DFT results

GGA-PBEsol gives RhNb2Ta3 in P4/mmm (-1.5% (001) biaxial strain) a density of states within about 0.2 eV of the Fermi level of 0.824 states/eV per atom, an energy relative to the unstrained cell of 8.081 meV/atom and a mean in-plane stress, positive in tension of -4.903 GPa.